As1 In2 Sb1 in I-42d / PBE (remark: doubtful: the cell and its end members may not have kept one structure) / ΔE_mix vs. I-4m2 InSb and I-4m2 InAs -4.083 meV/atom
As3 In4 Sb1 in I-42m / PET-MAD-S 1.6 (machine-learned potential) (remark: doubtful: the cell and its end members may not have kept one structure) / ΔE_mix vs. I-4m2 InSb and I-4m2 InAs 4.355 meV/atom